Calculated properties

formula & case & method & distance from Co to As (the 4 nearest As) [Å] & stretching force constant between Co and As (the 4 nearest As) [eV/Å²] \\
\hline
AlAs & substitutional Co impurity at the Al site, defect charge -1, spin magnetic moment 3 μB & r²SCAN & 2.41 & 5.1 \\